{"formula": "bare Cu(111)", "case": "reaction [C3H3N2]* + Ru(tmm)(CO)3 → [C3H3N2]Ru(tmm)(CO)2* + CO (Ru(tmm)(CO)3 = tricarbonyl(trimethylenemethane)ruthenium) at a full inhibitor layer of imidazole (bound by imidazole → C3H3N2* + ½ H2; 6.1 per nm²), less one molecule per cell,, 1.48 nm² cell, gas at 10 Pa", "xc": "transition-state theory on optB88-vdW//r²SCAN+rVV10", "remark": "not checked against measurements; the separated products may be too high; with estimated vibrations", "E_a,des of the gaseous product at 250 °C (Arrhenius) [eV]": 0.75, "log10 k in s⁻¹ for the product desorption step at 250 °C": 7.2}
{"formula": "methylated a-SiO2 (SiOCH model) with 2.8 Si-CH3 and 1.4 OH per nm²", "case": "reaction O-H* + Ru(acac)2(CO)2 → O-Ru(acac)(CO)2* + Hacac (Ru(acac)2(CO)2 = bis(acetylacetonato)dicarbonylruthenium) at a full inhibitor layer of acetic acid (bound by AcOH + OH* → C2H3O2* + H2O; 0.7 per nm²), 10 Pa gas pressure, 1.45 nm² cell", "xc": "transition-state theory on optB88-vdW//r²SCAN+rVV10", "remark": "not checked against measurements; one patch of a glass that a learned potential made; the slab may have a lower form; with estimated vibrations", "E_a,des of the gaseous product at 250 °C (Arrhenius) [eV]": 0.98, "log10 k in s⁻¹ for the product desorption step at 250 °C": 9.4}
{"formula": "Ge(100)-(2×1), with one H on each dimer atom", "case": "reaction Ge-H* + MoCl5 → Ge-MoCl4* + HCl, 1.28 nm² cell, gas at 10 Pa", "xc": "transition-state theory on r²SCAN+rVV10", "remark": "not checked against measurements", "E_a,des of the gaseous product at 250 °C (Arrhenius) [eV]": 0.17, "base-10 logarithm of the Arrhenius A factor for release of the gaseous product from the surface, in s⁻¹, at 250 °C": 14.5, "log10 k in s⁻¹ for the product desorption step at 250 °C": 12.9}
{"formula": "amorphous Si3N4 bearing 4.3 fluorine atoms and 4.3 NH groups per square nanometer", "case": "reaction N-H* + Hf(NEtMe)4 → N-Hf(NEtMe)3* + HNEtMe (Hf(NEtMe)4 = tetrakis(ethylmethylamido)hafnium), 10 Pa gas pressure, 1.16 nm² cell", "xc": "transition-state theory on optB88-vdW//r²SCAN+rVV10", "remark": "not checked against measurements; its edge-sharing tetrahedra may be unusually reactive; one patch of a glass that a learned potential made; the slab has a lower form; with estimated vibrations", "E_a,des of the gaseous product at 250 °C (Arrhenius) [eV]": 0.56, "log10 k in s⁻¹ for the product desorption step at 250 °C": 8.0}
{"formula": "bare molybdenum(110)", "case": "reaction C8H20NSi* + H2 → SiMe2(nBu)(NMe2) + H* at a full inhibitor layer of butyl(dimethylamino)dimethylsilane (bound by SiMe2(nBu)(NMe2) → SiC8H20N* + ½ H2; 2.0 per nm²), 10 Pa gas pressure, 1.54 nm² cell", "xc": "transition-state theory on r²SCAN+rVV10", "remark": "this method missed its lab check on layers' densities and losses", "E_a,des of the gaseous product at 250 °C (Arrhenius) [eV]": 1.11, "base-10 logarithm of the Arrhenius A factor for release of the gaseous product from the surface, in s⁻¹, at 250 °C": 19.7, "log10 k in s⁻¹ for the product desorption step at 250 °C": 8.9}
{"formula": "Si(100)-(2×1), with one H on each dimer atom, carrying the product of MoOCl4 → MoOCl3* + Cl* (opening one of the surface's Si-Si bonds)", "case": "reaction MoCl3(μ-O)* + H2 → MoHCl2(μ-O)* + HCl, 10 Pa gas pressure, 1.18 nm² cell", "xc": "transition-state theory on optB88-vdW//r²SCAN+rVV10", "remark": "not checked against measurements; other bonds change too; the precursor's own reaction is doubtful", "E_a,des of the gaseous product at 250 °C (Arrhenius) [eV]": 0.29, "log10 k in s⁻¹ for the product desorption step at 250 °C": 11.8}
{"formula": "aminated m-HfO2(001) with 3.8 bridging NH2/nm² and 3.8 bridging OH/nm²", "case": "reaction [C6H6N]* + MoO2Cl2 → Cl* + [C6H6N]MoO2Cl at a full inhibitor layer of aniline (bound by aniline + NH2* → C6H6N* + NH3; 3.8 per nm²), 10 Pa gas pressure, 1.06 nm² cell", "xc": "transition-state theory on r²SCAN+rVV10", "remark": "not checked against measurements; the slab has a lower form; with estimated vibrations", "E_a,des of the gaseous product at 400 °C (Arrhenius) [eV]": 0.98, "base-10 logarithm of the Arrhenius A factor for release of the gaseous product from the surface, in s⁻¹, at 400 °C": 18.8, "log10 k in s⁻¹ for the product desorption step at 400 °C": 11.5}
{"formula": "bare W(110)", "case": "reaction [C3H5O]* + MoCl5 → Cl* + [C3H5O]MoCl4 at a full inhibitor layer of acetone (bound by acetone → C3H5O* + ½ H2; 4.7 per nm²), 1.48 nm² cell, gas at 10 Pa", "xc": "transition-state theory on optB88-vdW//r²SCAN+rVV10", "remark": "not checked against measurements; each molecule is taken to wait as the bound ion; with estimated vibrations", "E_a,des of the gaseous product at 400 °C (Arrhenius) [eV]": 1.63, "log10 k in s⁻¹ for the product desorption step at 400 °C": 8.0}
{"formula": "amorphous MoO3 with 4.1 OH per nm² (a model of molybdenum's native oxide)", "case": "reaction O-H* + Ru(EtCp)2 → O-Ru(EtCp)* + EtCpH (Ru(EtCp)2 = bis(ethylcyclopentadienyl)ruthenium) at a full inhibitor layer of pyridine (bound by pyridine → C5H4N* + H*; 2.0 per nm²), less one molecule per cell,, 1.46 nm² cell, gas at 10 Pa", "xc": "transition-state theory on rev-vdW-DF2//r²SCAN+rVV10", "remark": "not checked against measurements; a structure isn't fully relaxed; one patch of a glass that a learned potential made; with estimated vibrations", "E_a,des of the gaseous product at 250 °C (Arrhenius) [eV]": 0.92, "log10 k in s⁻¹ for the product desorption step at 250 °C": 9.8}
{"formula": "bare ruthenium(0001)", "case": "reaction C8H10N* + H2 → PhNMe2 + H* at a full inhibitor layer of N,N-dimethylaniline (bound by PhNMe2 → C8H10N* + ½ H2; 1.9 per nm²), 10 Pa gas pressure, 1.57 nm² cell", "xc": "transition-state theory on r²SCAN+rVV10", "remark": "this method missed its lab check on layers' densities and losses", "E_a,des of the gaseous product at 250 °C (Arrhenius) [eV]": 2.49, "base-10 logarithm of the Arrhenius A factor for release of the gaseous product from the surface, in s⁻¹, at 250 °C": 20.2, "log10 k in s⁻¹ for the product desorption step at 250 °C": -3.7}
{"formula": "bare TiN(100)", "case": "reaction C4H7O2* → C3H7* + CO2 at a full inhibitor layer of butanoic acid (bound by nPrCOOH → C4H7O2* + ½ H2; 5.6 per nm²), 1.78 nm² cell", "xc": "transition-state theory on r²SCAN+rVV10", "remark": "this method missed its lab check on layers' densities and losses; with estimated vibrations", "E_a,des of the gaseous product at 250 °C (Arrhenius) [eV]": 0.44, "base-10 logarithm of the Arrhenius A factor for release of the gaseous product from the surface, in s⁻¹, at 250 °C": 16.1, "log10 k in s⁻¹ for the product desorption step at 250 °C": 11.9}
{"formula": "wurtzite-structure (B4) CoO(0001) with 5.7 bridging OH per nm², standing in for the native oxide of cobalt", "case": "reaction Ru(cymene)(chd) → C16H21Ru* + H* (by C-H scission, and then H2O leaves to the gas, taking the surface's OH with it; Ru(cymene)(chd) = (1,3-cyclohexadiene)(p-cymene)ruthenium), 10 Pa gas pressure, 1.40 nm² cell", "xc": "transition-state theory on optB88-vdW//r²SCAN+rVV10", "remark": "not checked against measurements; this method nearly closes the oxide's gap; with estimated vibrations", "E_a,des of the gaseous product at 250 °C (Arrhenius) [eV]": 0.86, "log10 k in s⁻¹ for the product desorption step at 250 °C": 9.3}
{"formula": "amorphous Ta2O5 with 4.7 OH per nm², carrying the product of O-H* + MoOCl4 → O-MoOCl3* + HCl", "case": "reaction MoOCl3* + H2 → MoHOCl2* + HCl, 1.27 nm² cell, gas at 10 Pa", "xc": "transition-state theory on rev-vdW-DF2//r²SCAN+rVV10", "remark": "not checked against measurements; one patch of a glass that a learned potential made; the precursor's own reaction is doubtful; the slab has a lower form", "E_a,des of the gaseous product at 250 °C (Arrhenius) [eV]": 0.34, "log10 k in s⁻¹ for the product desorption step at 250 °C": 11.5}
{"formula": "bare platinum(111)", "case": "reaction C5H7O2* + H2O → Hacac + OH* at a full inhibitor layer of acetylacetone (enol) (bound by Hacac → C5H7O2* + ½ H2; 2.4 per nm²), 10 Pa gas pressure, 1.67 nm² cell", "xc": "transition-state theory on r²SCAN+rVV10", "remark": "this method missed its lab check on layers' densities and losses; other bonds change too", "E_a,des of the gaseous product at 250 °C (Arrhenius) [eV]": 0.98, "base-10 logarithm of the Arrhenius A factor for release of the gaseous product from the surface, in s⁻¹, at 250 °C": 18.3, "log10 k in s⁻¹ for the product desorption step at 250 °C": 8.9}
{"formula": "amorphous WO3 with 4.1 OH per nm² (a model of tungsten's native oxide), carrying the product of O-H* + Ru(cymene)(chd) → O-Ru(chd)(cymene·H)*", "case": "reaction Ru(chd)(cymene·H)* + H2 → RuH(chd)* + cymene·H2 (with further changes of bonds), 10 Pa gas pressure, 1.46 nm² cell", "xc": "transition-state theory on r²SCAN+rVV10", "remark": "not checked against measurements; one patch of a glass that a learned potential made; other bonds change too", "E_a,des of the gaseous product at 250 °C (Arrhenius) [eV]": 1.53, "base-10 logarithm of the Arrhenius A factor for release of the gaseous product from the surface, in s⁻¹, at 250 °C": 19.6, "log10 k in s⁻¹ for the product desorption step at 250 °C": 4.9}
{"formula": "rutile SnO2(110) with 4.7 nm⁻² terminal OH and 4.7 nm⁻² bridging OH", "case": "reaction O-H* + MoCl5 → O-MoCl4* + HCl, 10 Pa gas pressure, 1.29 nm² cell", "xc": "transition-state theory on r²SCAN+rVV10", "remark": "not checked against measurements; other bonds change too; sensitive to the slab's thickness", "E_a,des of the gaseous product at 250 °C (Arrhenius) [eV]": 0.23, "base-10 logarithm of the Arrhenius A factor for release of the gaseous product from the surface, in s⁻¹, at 250 °C": 14.5, "log10 k in s⁻¹ for the product desorption step at 250 °C": 12.3}